DFT results

low-density amorphous InGaZnO4 (4.75 g/cm³), O atom (bonded to 2 In and 1 Zn at 1.91 to 2.10 Å), defect-free quenched configuration #7
functional: HSE06 on r2SCAN geometries
remark: such values missed their lab check; a learned potential made the glass
quadrupole coupling C_Q of ¹⁷O: 4.90 MHz